rev-vdW-DF2 gives CH3N(CH3)CHCHN(CH3)CH3 adsorbed on Ni-terminated δ-Ni2Si(100) (axes b < a < c) (remark: this method missed its lab check) an adsorption energy (negative if bound) of -2.40 eV and a formation energy (against CH4(g), NH3(g) and H2(g)) of 4.39 eV.

ωB97M(2)//PBE0-D3(BJ) gives the gas-phase reaction Co(iPr-amd)2 + H2 → CoH(iPr-amd) + HiPr-amd (iPr-amd: N,N'-diisopropylacetamidinato) (remark: not checked against measurements; the saddle lies below the separated products; oxidative addition wasn't searched) an activation enthalpy at 298 K (one step, from separated reactants) of 73.6 kJ/mol.

r²SCAN gives the 10 O atoms (those within 4 Å of the defect) at interstitial H (charge -1; as H on metal; nearest metals Ga at 1.5 Å, Ga at 2.3 Å, Ga at 3.0 Å, Ga at 3.4 Å and Ga at 3.5 Å) in amorphous Ga₂O₃ (remark: not checked against measurements; a learned potential made the glass; usually not the lowest form at this charge; includes a lasting rearrangement of the glass; without the cell's charged background, about 0.2 eV higher per unit of positive charge) a mean initial-state O 1s binding-energy shift (relative to the same atoms without the defect) of -0.04 eV.

PBE0-D3(BJ)//ωB97X-D3(BJ) gives the gas-phase oxidative addition Rh(C2H4)(acac) + CH3CH2I → Rh(C2H4)(C2H5)(acac)I (acac: acetylacetonate) (remark: the same calculation in ωB97M-V missed its lab check on activation energies; backside and radical paths weren't searched) an activation enthalpy at 298 K (from separated reactants, singlet path) of -33.5 kJ/mol.

HSE06 (relaxed in HSE06) gives self-trapped holes (peroxide, charge state +2) in amorphous In-Ga-O (In:Ga = 1:1) (on atoms within a few Å of an O site at the top of the valence band, originally bonded to In at 2.00 Å, In at 2.04 Å) (remark: a learned potential made the glass; not checked against measurements, and a related check on crystals missed; one site in one model; includes a lasting rearrangement of the glass) a transition level below conduction band (+2/0) of 1.54 eV, a transition level below conduction band (+2/+1) of 1.28 eV, a transition level above valence band (+2/0) of 1.01 eV and a transition level above valence band (+2/+1) of 1.26 eV.

transition-state theory on ωB97M(2)//PBE0-D3(BJ) gives the gas-phase reaction AlH2Br → AlH + HBr (remark: not checked against measurements) a log10 of the high-pressure rate constant in s⁻¹ (200 °C) of -18.4, a log10 of the high-pressure rate constant in s⁻¹ (300 °C) of -12.7 and a log10 of the high-pressure rate constant in s⁻¹ (400 °C) of -8.7.

GGA-PBEsol gives the band of the symmetric N-H stretch of weakly hydrogen-bonded NH2 bonded to Si (2 modes per cell) at the reacting site before the step N-H* + SiMe2(NMe2)2 → N-SiMe(NMe2)2* + CH4 on β-Si₃N₄(0001) with 6.0 NH₂/nm² and 6.0 NH/nm² (cell area 1.5 nm²) (remark: such values missed their lab check in r2SCAN+rVV10) a harmonic wavenumber (intensity-weighted mean) of 3367 cm-1.

r2SCAN+rVV10 predicts that the etch step Br2(g) → Br (on 1 O and 2 Sr) + Br (on 2 Sr) (Br2 breaking its Br-Br bond) on bare tetragonal SrTiO3(001), SrO-ended (1.21 nm² cell) has a Br-Br distance at the transition state (a bond that the reaction breaks) of 3.01 Å and a lower bound on the transition state's imaginary frequency of 17 cm-1.

r²SCAN gives a near-interface Ge dangling bond with three Ge back-bonds at SiO₂/Ge(001) (1.1 Å into the Ge from interface 2, total charge 0, reaction: Ge• + H2 → Ge-H + H) (remark: one path at one site in one model; the end was held apart, and is no minimum; a doubtful saddle; no saddle lies above both ends; only H's modes are counted; not checked against measurements) a zero-point correction to the forward barrier (with hydrogen) of -0.094 eV, a zero-point correction to the forward barrier (with deuterium) of -0.067 eV, a zero-point correction to the reverse barrier (with hydrogen) of 0.000 eV, a zero-point correction to the reverse barrier (with deuterium) of 0.000 eV, a zero-point correction to the reaction energy (with hydrogen) of -0.094 eV and a zero-point correction to the reaction energy (with deuterium) of -0.067 eV.

LAK on r2SCAN geometries predicts that an In atom (bonded to 5 O and 1 H; to 6 O without the defect; 2.08 Å from the defect) at an O vacancy holding one H (charge -1; as H on metal; the missing O was bonded to 3 In; nearest metals In at 1.9 Å, In at 2.2 Å, In at 2.4 Å, In at 2.5 Å and Ga at 3.6 Å) in amorphous mixed oxide of indium, gallium and zinc in the atomic proportions 5:1:6 (remark: such values missed their lab check, which had only other elements; a learned potential made the glass; it may ionize in a larger cell; metals trap two of the electrons, and in HSE06 such forms are almost never as stable as charge +1; includes a lasting rearrangement of the glass) has a quadrupole coupling C_Q of ¹¹⁵In of 241 MHz.

r2SCAN-D4//ωB97X-D3(BJ) predicts that gaseous NiOF⁻ (triplet, anion of: fluorooxonickel) (remark: the singlet is spin-contaminated, so the true gap is probably about twice this) has an electronic energy of the singlet relative to the triplet of 0.45 eV.

ωB97M-V//ωB97X-D3(BJ) gives the gas-phase dissociation HCNH → NH + CH (parent molecule: iminomethyl radical) (remark: not checked against measurements) a bond dissociation energy at 0 K of 6.98 eV.